DFT results

PBEsol gives Ru substituting for Ir (8-fold site) in Ir2PtNiAl4 (P4mm) (1 in 8) a substitution energy of 0.13 eV. PBE0@PBE gives the (110) surface of zinc-blende CdSe (F-43m) (10.8 Å film) a computed smallest direct gap of 2.687 eV. When bulk CdSe (zincblende, F-43m) is measured, the band gap is 1.7 eV (300 K). vdW-DF2 gives a sheet of MoVTe4 (Cm) (2 layers) (remark: doubtful) a work function of 4.87 eV. LDA gives a thin film exposing the (110) face of Co1 Pt5 (~8 Å slab cut parallel to {100} of the cubic parent structure, with Ir occupying the outermost Co sites) a work function of 5.71 eV. rev-vdW-DF2 predicts that the (101) surface of Ba4SrZn5 (P4/mmm) (11.6 Å film) (remark: doubtful: it includes the strain energy of another functional's geometry) has a surface energy of 0.70 J/m2. r²SCAN gives Hf2 Mo1 N6 Zr3 (P31m, no. 157) a density of states within about 0.4 eV of the Fermi level of 0.353 states/eV per atom. r2SCAN+SOC gives the (11-20) surface of MgPbF6 (R-3) (10.6 Å film) an ionization energy of 9.68 eV. PBEsol+DMFT predicts that the neutral point defect Fe_Co (8-fold site) in Co3 Fe2 (I4/mmm, no. 139) (25-atom host supercell) has a largest lasting moment of a d shell in the paramagnet of 2.236 μB and a largest instantaneous moment of a d shell of 2.575 μB. r2SCAN+SOC predicts that Ga1 Pt4 Sn1 (P4/mmm, no. 123) (remark: doubtful: it includes the strain energy of another functional's geometry) has a formation energy of -0.41 eV/atom. PET-MAD-S 1.6 (machine-learned potential) gives the (11-20) surface of B4PAsSb2 (R3m) (8.7 Å film) a surface energy of 1.31 J/m2. PBEsol gives Ba1 La2 Mg3 (P4/mmm, no. 123) a bulk modulus of 28 GPa. AM05 gives the point defect Cd_Nb (3-fold site) in hexagonal perovskite Ba5Nb4O15 (substituted fraction x = 1/4) a net spin moment of the cell of 3 μB and a largest spin moment on one atom of 0.888 μB.